Sn3IrCa3 (001) surface (C2/m, #12), film thickness 14.3 Å
functional: PET-MAD-S 1.6 (machine-learned potential)
surface energy per unit area: 0.74 J m-2

L12 TiAl3 (Pm-3m), (111) surface, 9.1 Å film
functional: PET-OMAD-S (machine-learned potential)
surface energy per unit area: 1.16 J m-2

La2H5 (I41/amd), (110) surface, 3.9 Å film
functional: DFT (LDA)
remark: doubtful: it includes the strain energy of another functional's geometry
surface energy per unit area: 0.93 J m-2

PtCu2 (I41/amd), (001) surface, 5.6 Å film
functional: HSE12s
remark: doubtful: it includes the strain energy of another functional's geometry
surface energy per unit area: 1.65 J m-2